ScMgCu2 (space group P4/mmm, No. 123) / DFT-r2SCAN / states at the Fermi level per eV per atom of its element (Sc 3d) 0.92 / states at the Fermi level per eV per atom of its element (Cu 3d) 0.092
Y2PtAg (space group Pmc21) / DFT-r2SCAN / plasma frequency 3.28 eV / rms Fermi velocity 4.04 ×10⁵ m/s / resistivity times mean free path 19.3 ×10⁻¹⁶ Ω m² / lowest plasma frequency 2.87 eV / highest plasma frequency 3.78 eV / resistivity times mean free path along best axis 14.4 ×10⁻¹⁶ Ω m²
Sr3Te2O9 (space group P63/mmc, No. 194) / DFT-r2SCAN / bulk over shear modulus 2.50 / longitudinal sound speed 4.67 km/s / transverse sound speed 2.39 km/s / mean sound speed 2.67 km/s / Debye temperature 331 K / minimum lattice thermal conductivity 0.91 W/(m K)
Ta4Nb4W (space group I4/mmm, No. 139) / DFT-r2SCAN / bulk modulus 201 GPa
ScMn2GeC (space group Cmcm, No. 63) / DFT-r2SCAN / volume 13.8 Å³ per atom
MgTi2Ni3 (space group P4/mmm, No. 123) / DFT-r2SCAN / largest spin moment within a sphere 0.52 μB
Sr3YFeO6 (space group R-3c, No. 167) / r2SCAN+U / field gradient Vzz (Sr) 4.80 ×10²¹ V/m² / field gradient's asymmetry (Sr) 0.23 / quadrupole coupling size (Sr) 35.4 MHz / highest NQR line (Sr) 5.88 MHz / field gradient Vzz (Fe) -1.59 ×10²¹ V/m² / field gradient's asymmetry (Fe) 0.00
AgAu6Zn6 (space group P6/mmm, No. 191) / DFT-r2SCAN / absorption of a small sphere in water (400 to 700 nm) 15 μm²/μm³ / absorption of a small sphere in water (700 to 1350 nm) 2.9 μm²/μm³
NaBeH3 (space group P21/c, No. 14) / DFT-HSE06 / calculated least direct gap 5.95 eV / calculated band gap with spin-orbit coupling 5.89 eV
La2Co3IrP4 (space group P-4m2) / r2SCAN + spin-orbit coupling / magnetic anisotropy constant 1.23 MJ/m³ / magnetic anisotropy energy 1.2 meV per magnetic atom
La4Ni3Ge8 (space group Pmm2, No. 25) / DFT-r2SCAN / shear modulus 52.5 GPa / Young's modulus 132 GPa / Poisson ratio 0.25 / density 7.09 g/cm³ / hydrostatic bulk modulus 89.2 GPa / universal anisotropy index 0.12
Chevrel-phase CeMo6Se8 / DFT-r2SCAN / volume 21.1 Å³ per atom